With vdW-DF-C09, we obtain for Cu7AgS4 (Cm) (remark: doubtful: it relaxed to a cell whose proportions differ from the given one's by over 8%) an E_f of -0.2 eV atom⁻¹.
Calculations on NaAlSnTe2Se2 (C2, #5) with MS1 yield a conduction-band effective mass of 0.69 m_0.
With PET-OMat-S (machine-learned potential), we obtain for YTi2Ge2 (I4/mmm, #139) an E_f of -0.7 eV atom⁻¹.
With PBEsol, we obtain for ordered Hf0.5Ti1.5Pd (P4mm, #99) a bulk resistivity at room temperature of 21 μΩ·cm.
With PBEsol, we obtain for Co2Ni2GeSi (P4mm) (on the lattice of Pd2Ni2GeSi) a near-Fermi-level density of states (DOS, window half-width ≈ 0.2 eV) of 1.355 states/eV per atom, a spin polarization near the Fermi level of -70.37 % and a max. atomic spin moment m_s of 0.859 μB.
Calculations on BaSr3H4P4 (Imm2, #44) with r2SCAN yield a lowest q = 0 optical phonon frequency ν_opt (minus sign if imaginary) of -366.8 cm-1, an orientationally averaged electronic relative permittivity ε_r,∞ of 5.312 and a static refractive index n(0) averaged over directions of 2.305.
Calculations on TiSSe (P6_3mc, #186) with LDA yield a near-Fermi-level density of states (DOS, window half-width ≈ 0.2 eV) of 0.315 states/eV per atom.
With PBEsol, we obtain for WVSi2 (P-6m2) a second-order elastic constant C13 of 193.6 GPa, a second-order elastic constant C33 of 348.5 GPa, a second-order elastic constant C44 of 165.8 GPa, a ħω_p (directional average) of 4.642 eV, an unscreened plasma energy in the basal plane of 4.752 eV and a c-axis unscreened plasma energy of 4.415 eV.
With MACE-MPA-0 (machine-learned potential), we obtain for RbScCdBr6 (P312, #149) an average volume per atom of 39 Å^3/atom.
With PBEsol, we obtain for LiFeI4 (I-4, #82) (remark: not the ground state) an E_f of -0.7 eV atom⁻¹.
With PBEsol, we obtain for Ga4Sn2TeS (I-4, #82) a polycrystalline shear modulus in the Voigt-Reuss-Hill approximation of 24.22 GPa, an E_Hill of 61.91 GPa, a maximum zone-centre phonon frequency ω_max of the modelled cell of 242.6 cm-1, a mixing enthalpy with respect to I-42d Ga2SnTe and I-42d Ga2SnS of 10.52 meV per atom, a Poisson's ratio (Voigt–Reuss–Hill average) of 0.278 and a longitudinal acoustic velocity (polycrystalline average) of 3.900 km/s.
With DD-r²SCANH, we obtain for Rb2CdI3Cl (Immm, #71) a calculated lowest direct bandgap of 4.366 eV.
With PBEsol, we obtain for CaZnC2N4 (R-3m, #166) ((1+1) SL) an orientationally averaged electronic relative permittivity ε_r,∞ of 4.145, a static refractive index n(0) averaged over directions of 2.036 and an optical birefringence (extraordinary minus ordinary) of 0.663.
Calculations on Rb2K2Sr3CaSb4 (Fmm2, #42) with r²SCAN+D3(BJ) yield a calculated band gap of 1.8 eV.
Calculations on 3R-tantalum disulfide with HSE06+D3(BJ) yield a lowest q = 0 optical phonon frequency ν_opt (minus sign if imaginary) of 248.5 cm-1.
With PBEsol, we obtain for W3CrSi2C6 (P3m1, #156) a transverse sound velocity v_t of the polycrystalline aggregate of 2.664 km/s and a θ_D from the mean sound velocity of 395.8 K.
With PET-OMat-S+D3(BJ) (machine-learned potential), we obtain for SrCdAsI (R-3m, #166) (+1% biaxial strain parallel to (0001)) an energy relative to the unstrained structure of 1.279 meV per atom and a mean in-plane stress (negative in compression) of 0.624 GPa.
With MACE-MPA-0 (machine-learned potential), we obtain for Cu3In2Ge (P6/mmm) an E_f of 0.1 eV atom⁻¹.
Calculations on Sn2PtS3Se3 (Cm, #8) (+2% biaxial strain parallel to (001)) with r²SCAN+rVV10 (remark: without LO-TO splitting) yield a maximum zone-center phonon frequency (no LO-TO splitting) of 321 cm-1.
Calculations on Ta3TiMo2 (P4/mmm) with PBEsol yield an average volume per atom of 17 Å^3/atom.
With HSE06, we obtain for Ge5SSeTe3 (Cm, #8) (-1% biaxial strain parallel to (001)) an out-of-plane strain ε_⊥ for the (001) orientation of 0.820 %.
With PBEsol, we obtain for ordered CaS0.5Se0.5 (P4/mmm, #123) a static refractive index n(0) averaged over directions of 2.350 and an optical birefringence (extraordinary minus ordinary) of -0.005.
With r²SCAN+D3(BJ), we obtain for CaMgSbCl (R-3m) a lowest q = 0 optical phonon frequency ν_opt (minus sign if imaginary) of 67.12 cm-1.
With r²SCAN+D4, we obtain for Cd3HgS3Se (Pm, #6) a conduction-band effective mass of 0.10 m_0.